| Crystal | Space group | Method | Result |
|---|---|---|---|
| HgThV2O8 | No. 119 | DFT (r2SCAN) | closest V–O contact distance 1.71 Å; closest Th–O contact distance 2.33 Å; closest Hg–O contact distance 2.37 Å |
| Ca3Ni2Ga3 | Cmcm | DFT (r2SCAN) | closest Ni–Ga contact distance 2.39 Å; closest Ca–Ga contact distance 2.98 Å; closest Ca–Ni contact distance 3.07 Å |
| Sb2Te2Se | No. 62 | r2SCAN+rVV10 | closest Sb–Se contact distance 2.59 Å; closest Sb–Te contact distance 2.85 Å |
| In7Sb | No. 225 | DFT (r2SCAN) | In–In nearest-neighbor distance 3.36 Å; closest In–Sb contact distance 3.36 Å |
| NaBaInTe3 | No. 11 | r2SCAN+rVV10 | closest In–Te contact distance 2.76 Å; closest Na–Te contact distance 3.10 Å; closest Ba–Te contact distance 3.47 Å |
| La6ScIn2 | C2/m | DFT (r2SCAN) | closest Sc–In contact distance 3.04 Å; La–La nearest-neighbor distance 3.38 Å; closest La–In contact distance 3.42 Å; closest La–Sc contact distance 3.49 Å |
| Ti7Bi2 | P-62m | DFT (r2SCAN) | Ti–Ti nearest-neighbor distance 2.55 Å; closest Ti–Bi contact distance 2.88 Å |
| RbVOF3 | No. 55 | r2SCAN+U | closest V–O contact distance 1.60 Å; closest V–F contact distance 1.89 Å; closest Rb–F contact distance 2.86 Å |